| Formula | Symmetry | Case | Theory | Result |
|---|---|---|---|---|
| Ta2W4Mo | R-3m, no. 166 | uniaxial strain ε = -1.2% along [0001] | PBEsol | density of states within about 0.2 eV of the Fermi level 0.401 states/eV per atom; energy relative to the unstrained cell 2.295 meV/atom; uniaxial stress, positive in tension -3.790 GPa |
| Ti4CdC2As | P-6m2 | - | r2SCAN+rVV10 | density of states within about 0.2 eV of the Fermi level 0.636 states/eV per atom |
| Nb3Ni2 | P6_3/mmc, no. 194 | - | revTPSS | density of states within about 0.2 eV of the Fermi level 1.220 states/eV per atom |
| Sn5Ge2Si3 | Imm2 | - | vdW-DF2 | density of states within about 0.2 eV of the Fermi level 0.155 states/eV per atom |